DFT results

With r²SCAN+rVV10, we obtain for amorphous Si67B19Al14 oxynitride with 60% N (remark: a learned potential made the glass) a phonon heat capacity Cv(500 K) in the harmonic approximation of 1.01 kJ/(kg K) and a phonon heat capacity Cv(600 K) in the harmonic approximation of 1.08 kJ/(kg K).
Calculations on indium silicon oxide glass (In₀.₉₁Si₀.₀₉O₁.₅₄₅) with r²SCAN+rVV10 (remark: a learned potential made the glass) yield a phonon heat capacity Cv(500 K) in the harmonic approximation of 0.433 kJ/(kg K) and a phonon heat capacity Cv(600 K) in the harmonic approximation of 0.447 kJ/(kg K).
With r²SCAN+rVV10, we obtain for amorphous P2O5 (remark: a learned potential made the glass) a phonon heat capacity Cv(500 K) in the harmonic approximation of 0.955 kJ/(kg K) and a phonon heat capacity Cv(600 K) in the harmonic approximation of 1.02 kJ/(kg K).
With r2SCAN meta-GGA, we obtain for glassy Fe-Co-P-W (14 at.% Co, 10 at.% P and 10 at.% W, balance Fe) (remark: a learned potential made the glass; some cells are partly ordered) a phonon heat capacity Cv(500 K) in the harmonic approximation of 0.363 kJ/(kg K) and a phonon heat capacity Cv(600 K) in the harmonic approximation of 0.366 kJ/(kg K).
Calculations on amorphous Hf48Si35Al17 oxide with r²SCAN+rVV10 (remark: a learned potential made the glass) yield a phonon heat capacity Cv(100 K) in the harmonic approximation of 0.146 kJ/(kg K), a phonon heat capacity Cv(150 K) in the harmonic approximation of 0.223 kJ/(kg K), a phonon heat capacity Cv(200 K) in the harmonic approximation of 0.287 kJ/(kg K), a phonon heat capacity Cv(250 K) in the harmonic approximation of 0.338 kJ/(kg K), a phonon heat capacity Cv(300 K) in the harmonic approximation of 0.378 kJ/(kg K) and a phonon heat capacity Cv(400 K) in the harmonic approximation of 0.435 kJ/(kg K).
With r²SCAN+rVV10, we obtain for amorphous Si50Al25P25 oxide (remark: a learned potential made the glass) a phonon heat capacity Cv(100 K) in the harmonic approximation of 0.264 kJ/(kg K), a phonon heat capacity Cv(150 K) in the harmonic approximation of 0.415 kJ/(kg K), a phonon heat capacity Cv(200 K) in the harmonic approximation of 0.543 kJ/(kg K), a phonon heat capacity Cv(250 K) in the harmonic approximation of 0.650 kJ/(kg K), a phonon heat capacity Cv(300 K) in the harmonic approximation of 0.740 kJ/(kg K) and a phonon heat capacity Cv(400 K) in the harmonic approximation of 0.877 kJ/(kg K).
With r²SCAN+rVV10, we obtain for silicon aluminum boron zinc oxide glass (Al/(Si+Al+B+Zn) = 0.28, B/(Si+Al+B+Zn) = 0.2, Zn/(Si+Al+B+Zn) = 0.2) (remark: a learned potential made the glass) a phonon heat capacity Cv(500 K) in the harmonic approximation of 0.898 kJ/(kg K) and a phonon heat capacity Cv(600 K) in the harmonic approximation of 0.953 kJ/(kg K).
Calculations on hafnium lutetium oxide glass (Lu/(Hf+Lu) = 0.36) with r²SCAN+rVV10 (remark: a learned potential made the glass) yield a phonon heat capacity Cv(500 K) in the harmonic approximation of 0.308 kJ/(kg K) and a phonon heat capacity Cv(600 K) in the harmonic approximation of 0.317 kJ/(kg K).
Calculations on amorphous Ge50In20Te30 with r²SCAN+rVV10 (remark: a learned potential made the glass) yield a phonon heat capacity Cv(100 K) in the harmonic approximation of 0.190 kJ/(kg K), a phonon heat capacity Cv(150 K) in the harmonic approximation of 0.221 kJ/(kg K), a phonon heat capacity Cv(200 K) in the harmonic approximation of 0.234 kJ/(kg K), a phonon heat capacity Cv(250 K) in the harmonic approximation of 0.242 kJ/(kg K), a phonon heat capacity Cv(300 K) in the harmonic approximation of 0.246 kJ/(kg K) and a phonon heat capacity Cv(400 K) in the harmonic approximation of 0.250 kJ/(kg K).
With r²SCAN+rVV10, we obtain for an amorphous solid of 30.0% Si, 70.0% Te by atoms (remark: a learned potential made the glass) a phonon heat capacity Cv(100 K) in the harmonic approximation of 0.172 kJ/(kg K), a phonon heat capacity Cv(150 K) in the harmonic approximation of 0.202 kJ/(kg K), a phonon heat capacity Cv(200 K) in the harmonic approximation of 0.219 kJ/(kg K), a phonon heat capacity Cv(250 K) in the harmonic approximation of 0.230 kJ/(kg K), a phonon heat capacity Cv(300 K) in the harmonic approximation of 0.237 kJ/(kg K) and a phonon heat capacity Cv(400 K) in the harmonic approximation of 0.244 kJ/(kg K).
With r²SCAN+rVV10, we obtain for amorphous Si34Ge33Se33 (remark: a learned potential made the glass) a phonon heat capacity Cv(100 K) in the harmonic approximation of 0.228 kJ/(kg K), a phonon heat capacity Cv(150 K) in the harmonic approximation of 0.294 kJ/(kg K), a phonon heat capacity Cv(200 K) in the harmonic approximation of 0.334 kJ/(kg K), a phonon heat capacity Cv(250 K) in the harmonic approximation of 0.359 kJ/(kg K), a phonon heat capacity Cv(300 K) in the harmonic approximation of 0.375 kJ/(kg K) and a phonon heat capacity Cv(400 K) in the harmonic approximation of 0.392 kJ/(kg K).
With r2SCAN meta-GGA, we obtain for glassy Ni-Ta (43 at.% Ta, balance Ni) (remark: a learned potential made the glass) a phonon heat capacity Cv(100 K) in the harmonic approximation of 0.144 kJ/(kg K), a phonon heat capacity Cv(150 K) in the harmonic approximation of 0.180 kJ/(kg K), a phonon heat capacity Cv(200 K) in the harmonic approximation of 0.197 kJ/(kg K), a phonon heat capacity Cv(250 K) in the harmonic approximation of 0.206 kJ/(kg K), a phonon heat capacity Cv(300 K) in the harmonic approximation of 0.211 kJ/(kg K) and a phonon heat capacity Cv(400 K) in the harmonic approximation of 0.217 kJ/(kg K).
Calculations on glassy W-Al-B-Zr (14 at.% Al, 12 at.% B and 6 at.% Zr, balance W) with r2SCAN meta-GGA (remark: a learned potential made the glass) yield a phonon heat capacity Cv(100 K) in the harmonic approximation of 0.107 kJ/(kg K), a phonon heat capacity Cv(150 K) in the harmonic approximation of 0.134 kJ/(kg K), a phonon heat capacity Cv(200 K) in the harmonic approximation of 0.149 kJ/(kg K), a phonon heat capacity Cv(250 K) in the harmonic approximation of 0.159 kJ/(kg K), a phonon heat capacity Cv(300 K) in the harmonic approximation of 0.165 kJ/(kg K) and a phonon heat capacity Cv(400 K) in the harmonic approximation of 0.172 kJ/(kg K).
With r2SCAN meta-GGA, we obtain for glassy Mo-Ni (28 at.% Ni, balance Mo) (remark: a learned potential made the glass) a phonon heat capacity Cv(500 K) in the harmonic approximation of 0.285 kJ/(kg K) and a phonon heat capacity Cv(600 K) in the harmonic approximation of 0.287 kJ/(kg K).
With r²SCAN+rVV10, we obtain for SiAlZrBON glass (21.1 at.% Si, 8.9 at.% Al, 3.7 at.% Zr, 3.3 at.% B, 52.9 at.% O and 10.1 at.% N) (remark: a learned potential made the glass) a phonon heat capacity Cv(500 K) in the harmonic approximation of 0.902 kJ/(kg K) and a phonon heat capacity Cv(600 K) in the harmonic approximation of 0.959 kJ/(kg K).
With r²SCAN+rVV10, we obtain for hafnium yttrium oxide glass (Hf₀.₉Y₀.₁O₁.₉₅) (remark: a learned potential made the glass) a phonon heat capacity Cv(500 K) in the harmonic approximation of 0.328 kJ/(kg K) and a phonon heat capacity Cv(600 K) in the harmonic approximation of 0.339 kJ/(kg K).